compound & symmetry & system & functional & surface energy [J/m²] \\
\hline
HfTa₂CoB₃ & Cmcm, #63 & (0 2 1) surface plane & DFT (r2SCAN) & 3.2 \\
V₅Si₃ & I4/mcm, #140 & (0 0 1) surface plane & DFT (r2SCAN) & 2.5 \\